Simulation summary

| formula | symmetry | functional | remark | result |
|---|---|---|---|---|
| CuAl3 | Pm-3m | DFT (r2SCAN) | - | calculated density 4.087 g/cm3; mean distance to the closest neighbouring atom 2.748 Å; lattice parameter a 3.886 Å; average distance from the Al site to its 12 nearest neighbors 2.748 Å |
| trigonal Sn2MoSe2Te4 | P3m1 | rVV10 | - | volume 29 Å^3/atom |
| orthorhombic KAuS2 | Cmcm | DD-r²SCANH | - | theoretical electronic band gap 2.5 eV |
| CdCu3O4 | Pm-3n | BEEF-vdW | - | N(E) within ~0.4 eV of EF 0.416 states/eV per atom |
| tetragonal LiZn2GaS4 | I-42m | B1WC | - | theoretical Eg (direct) 3.542 eV |
| monoclinic RnF3 | P21/c | HISS+SOC | - | theoretical Eg (direct) 3.671 eV |
| tetragonal SrMg2Zn2 | I4/mmm | PET-OMat-S (machine-learned potential) | - | lowest zone-center optical phonon frequency (negative if imaginary) 97.63 cm⁻¹ |
| tetragonal B5PBi2Sb2 | I-4m2 | hybrid DFT (HSE06) | doubtful | theoretical Eg (direct) 0.291 eV |